CaMnZnAs2 (P3m1) was studied in r²SCAN, where its density equals 4.86 g/cm³, its energy above competing phases equals 6 meV/atom and its cohesive energy equals 3.36 eV/atom. Na₂S₂ (Immm, orthorhombic) was studied in r²SCAN, where its density equals 1.96 g/cm³, its energy above competing phases equals 42 meV/atom and its cohesive energy equals 2.98 eV/atom. As measured, Na2S2 (α, Na2O2 type, P-62m) has a density of 2.01 g/cm³. Within r2SCAN+rVV10, Cs₂Sn₂O₃ (I4/mmm, tetragonal) (spin-restricted) is found to have a density of 5.13 g/cm³ and a cohesive energy of 4.04 eV/atom. Measurements on Cs2Sn2O3 (orthorhombic, Pnma) find a density of 4.84 g/cm³. cubic spinel ZnIn₂S₄ was studied in r²SCAN, where its density equals 4.67 g/cm³, its energy above competing phases equals 0 meV/atom and its cohesive energy equals 3.41 eV/atom. In experiments on it, the density is 4.74 g/cm³ (spinel, prepared at 40 kbar and 670 K, quenched).